Simulation summary

With r²SCAN+U, we obtain for rhombohedral TaScNi₂O₆ (No. 146) (temp. 300 K) a lattice thermal conductivity along the a axis of 9.5 W m-1 K-1, a lattice thermal conductivity along [010] of 9.5 W m-1 K-1 and a lattice thermal conductivity κl in the c direction of 9.4 W m-1 K-1.
With r2SCAN, we obtain for orthorhombic BeY₂O₄ (No. 62) (temp. 300 K) a lattice thermal conductivity along the a axis of 3.0 W m-1 K-1, a lattice thermal conductivity along [010] of 5.4 W m-1 K-1 and a lattice thermal conductivity κl in the c direction of 3.8 W m-1 K-1.